C dangling bond (backed by three Si) with added SH near the interface of SiO2 on the polar faces of 4H-SiC, 0.9 Å deep in 4H-SiC, interface 2, C-face (000-1) 4H-SiC/SiO2
functional: HSE
remark: one site in one model; one charge is only metastable; a lower structure may be missing; this method missed its lab check
thermodynamic charge-state transition energy (+2/+1) measured from the valence band top of 4H-SiC: -0.45 eV